Al<sub>2</sub>O<sub>3</sub> (amorphous, 7.2 surface F per nm²), surface Al atom (bonded to 4 O and F, and to N of the adsorbate; 1.7 Å below the adsorbate-free surface's top heavy atom) beside intact adsorbed aniline, areal coverage of 0.90 per square nanometer / PBEsol ΔSCF on r2SCAN+rVV10 geometries (remark: its lab check passed, but had no case like this; one small patch, and a learned potential made the glass; the surface is metastable, as it has a lower form; its calibration, in a metal, may not carry over; a bond of the surface opens) / core-level Al 2p3/2 binding energy (from the vacuum level of the adsorbate-free surface, calibrated to one measured line): 81.21 eV